| Crystal | Space group | Functional | Result |
|---|---|---|---|
| In$_{5}$AlAs$_{6}$ | P$\bar{4}$m2 | GGA-PBEsol | crystallographic density D$_{x}$ 5.330 g cm⁻³; mean nearest-neighbour distance 2.596 angstrom; unit-cell parameter a 4.260 angstrom; unit-cell parameter c 18.04 angstrom; mean bond length between the As site and its 4 nearest neighbours 2.608 angstrom |
| ordered Mg$_{0.4}$Cd$_{0.6}$O | Imm2 | r²SCAN | crystallographic density D$_{x}$ 5.394 g cm⁻³; mean nearest-neighbour distance 2.052 angstrom; unit-cell parameter a 3.404 angstrom; lattice parameter b 17.69 angstrom; unit-cell parameter c 4.764 angstrom; mean bond length between the Cd site and its 4 nearest neighbours 2.201 angstrom |
| AuFe | R-3m | GGA-PBEsol | crystallographic density D$_{x}$ 14.20 g cm⁻³; mean nearest-neighbour distance 2.733 angstrom; unit-cell parameter a 2.777 angstrom; unit-cell parameter c 13.28 angstrom; mean bond length between the Au site and its 12 nearest neighbours 2.755 angstrom |
| ordered Mo$_{2}$Se$_{0.5}$S$_{0.5}$ | P$\bar{3}$m1 | rev-vdW-DF2 | crystallographic density D$_{x}$ 8.471 g cm⁻³; mean nearest-neighbour distance 2.533 angstrom; unit-cell parameter a 3.080 angstrom; unit-cell parameter c 23.61 angstrom; mean bond length between the Mo site and its 6 nearest neighbours 2.641 angstrom |